{"formula": "aqueous oxidation of the Si-Si bond of Si(OH)3-SiH2BH3⁻ (a cluster model of boron-doped silicon) by peracetic acid", "case": "3 further explicit waters, etchant at 1 mol/L, multistep oxidation", "xc": "ωB97M-V/C-PCM//B3LYP-D4", "remark": "this method missed its lab check; in ωB97M-V/SMD it lies below a neighboring minimum, so is no barrier from that side", "ΔG‡(TS2, H transfer) measured from the separated reactants at 25 °C [kJ mol⁻¹]": 84.3}
{"formula": "F⁻-induced Ge–O bond scission in the GeO2 model cluster Ge(OH)3-OGe(OH)3 in water", "case": "no further explicit waters, etchant at 1 mol/L, associative path", "xc": "ωB97M-V/SMD//B3LYP-D4", "remark": "this method missed its lab check; the vibrations don't confirm a saddle; with so few waters the separated reactants lie too high, so the etchant seems too reactive", "ΔG(isolated reactants → transition state 2) for cleavage of the Ge–O bond at 25 °C [kJ mol⁻¹]": -17.2}
{"formula": "the aqueous oxidation of the Si-H bond of SiH(OH)2-H by HO2⁻", "case": "3 further explicit waters, etchant at 1 mol/L, multistep oxidation", "xc": "ωB97M-V/SMD//B3LYP-D4", "remark": "this method missed its lab check; probably too high, as this functional overestimates saddles with a long O-O bond", "Gibbs energy at 25 °C of the second activated complex (formation of H–O, scission of Si–H and O–O, transfer of hydrogen) taking the separated reactants as zero [kJ mol⁻¹]": 53.8}
{"formula": "Sn–O bond cleavage in Sn(OH)3-OSn(OH)3 (a cluster model of SnO2) by H3PO4 in aqueous solution", "case": "4 further explicit waters, etchant at 1 mol/L, a path on which the metal first binds the new group", "xc": "r2SCAN-D4/SMD//B3LYP-D4", "remark": "this method missed its lab check; no saddle was found, so a constrained structure stands in for it; includes the metal's uptake of water; the metal may hold too few waters; forms with a further bridge, which can be much lower, were left out", "ΔG(isolated reactants → transition state 2) for cleavage of the Sn–O bond at 25 °C [kJ mol⁻¹]": -93.3}
{"formula": "the aqueous cleavage of the Si-O bond of SiF2-O in the ring SiF2O(SiH2O)3 (a cluster model of SiO2) by H3PO4", "case": "3 further explicit waters, etchant at 1 mol/L, associative path", "xc": "LC-ωPBE-D3(BJ)/SMD//B3LYP-D4", "remark": "this method missed its lab check; a structure keeps a stray imaginary mode", "ΔG‡(TS2, H transfer) measured from the separated reactants at 25 °C [kJ mol⁻¹]": 50.3}
{"formula": "reaction of the HF2⁻ anion with Si(OSiH3)(OH)2–OSiH3 (model compound for SiO2) that cleaves the Si–O linkage in water", "case": "6 further explicit waters, etchant at 1 mol/L, associative path", "xc": "PBE0-D3(BJ)/SMD//B3LYP-D4", "remark": "this method missed its lab check; in ωB97M-V/SMD it lies below a neighboring minimum, so is no barrier from that side", "ΔG‡(TS2, H transfer) measured from the separated reactants at 25 °C [kJ mol⁻¹]": 38.4}
{"formula": "the aqueous cleavage of the Si-Ge bond of Si(OH)3-Ge(GeH3)3 (a cluster model of SiGe) by OH⁻", "case": "3 further explicit waters, etchant at 1 mol/L, associative path", "xc": "r2SCAN-D4/SMD//B3LYP-D4", "remark": "this method missed its lab check; in ωB97M-V/SMD it lies below a neighboring minimum, so is no barrier from that side", "ΔG(isolated reactants → transition state 2) for cleavage of the Si–Ge bond at 25 °C [kJ mol⁻¹]": -5.1}
{"formula": "hydrolytic cleavage of the silicon–germanium bond of the SiGe model compound SiH(GeH3)(OH)-GeH3 facilitated by aqueous NH3", "case": "3 further explicit waters, etchant at 1 mol/L, associative path", "xc": "LC-ωPBE-D3(BJ)/SMD//B3LYP-D4", "remark": "this method missed its lab check; in ωB97M-V/SMD it lies below a neighboring minimum, so is no barrier from that side", "ΔG(isolated reactants → transition state 2) for cleavage of the Si–Ge bond at 25 °C [kJ mol⁻¹]": 54.8}
{"formula": "reaction of aqueous NH2O⁻ with the SiH2(OH)–AsH2 cluster (As-doped Si model) breaking the Si–As bond", "case": "3 further explicit waters, etchant at 1 mol/L, associative path", "xc": "ωB97M-V/C-PCM//B3LYP-D4", "remark": "this method missed its lab check; in ωB97M-V/SMD it lies below a neighboring minimum, so is no barrier from that side", "ΔG(isolated reactants → transition state 2) for cleavage of the Si–As bond at 25 °C [kJ mol⁻¹]": -30.2}
{"formula": "attack of aqueous F⁻, accompanied by NH4⁺, on SiCN (modeled by the Si(CH3)2(NH2)-NHSiH3 cluster) with rupture of the Si–N bond", "case": "3 further explicit waters, etchant at 1 mol/L, its parts already together, associative path", "xc": "r2SCAN-D4/SMD//B3LYP-D4", "remark": "this method missed its lab check; in ωB97M-V/SMD it lies below a neighboring minimum, so is no barrier from that side", "ΔG(isolated reactants → transition state 2) for cleavage of the Si–N bond at 25 °C [kJ mol⁻¹]": 37.7}
{"formula": "Si–Ge bond cleavage in SiH2(GeH3)-GeH3 (a cluster model of SiGe) by HF in aqueous solution", "case": "4 further explicit waters, etchant at 1 mol/L, associative path", "xc": "PBE0-D3(BJ)/SMD//B3LYP-D4", "remark": "this method missed its lab check; in ωB97M-V/SMD it lies below a neighboring minimum, so is no barrier from that side", "ΔG(isolated reactants → transition state 2) for cleavage of the Si–Ge bond at 25 °C [kJ mol⁻¹]": 93.0, "relative Gibbs energy of the third transition state (hydrogen transfer, 25 °C, separated reactants = 0) [kJ mol⁻¹]": 94.9}
{"formula": "the aqueous cleavage of the Si-O bond of Si(OSiH3)(CH3)2-OSiH3 (a cluster model of a low-k organosilicate) by HF with HCl", "case": "3 further explicit waters, etchant at 1 mol/L, its parts already together, associative path", "xc": "ωB97M-V/SMD//B3LYP-D4", "remark": "this method missed its lab check; in ωB97M-V/SMD it lies below a neighboring minimum, so is no barrier from that side", "ΔG(isolated reactants → transition state 2) for cleavage of the Si–O bond at 25 °C [kJ mol⁻¹]": 64.3}